First-principles data

Ti2HfVN4 in R3m, +3% biaxial strain in the (0001) plane by r2SCAN meta-GGA -> lattice constant a 3.137 Å, lattice constant c 28.80 Å, density 7.738 g/cm³, mean distance to the nearest neighbour 2.160 Å, shortest distance from V to its first shell of neighbours 2.128 Å, longest distance from V to its first shell of neighbours 2.168 Å
Pb4Te2SSe in Cm, monoclinic by r2SCAN meta-GGA (remark: doubtful: it relaxed to a cell whose proportions differ from the given one's by over 8%) -> formation energy -0.48 eV per atom
tantalum tungsten vanadium sulfide Ta2WVS8 in Imm2, orthorhombic, at 1 GPa by r²SCAN+D3(BJ) -> theoretical band gap 0.00 eV
hafnium titanium chromium nitride Hf2Ti2Cr3N7 in R3m, rhombohedral, at 12 GPa by vdW-DF -> magnetic moment 0.42 μB per atom